{"compound": "Mg2SnGeP4", "space_group": "I-4", "method": "the study of doping limits (r2SCAN, against HSE06's band edges)", "CBM energy minus n-type Fermi-level pinning energy [eV]": 0.40, "lowest Fermi level attainable by p-type doping, referenced to the VBM [eV]": 0.65, "lower of the two doping limits, each measured into the gap from its band edge [eV]": 0.40}
{"compound": "Mg2PN3", "space_group": "Cmc21", "method": "the study of doping limits (r2SCAN, against HSE06's band edges)", "CBM energy minus n-type Fermi-level pinning energy [eV]": 1.30, "lowest Fermi level attainable by p-type doping, referenced to the VBM [eV]": -0.01, "lower of the two doping limits, each measured into the gap from its band edge [eV]": -0.01}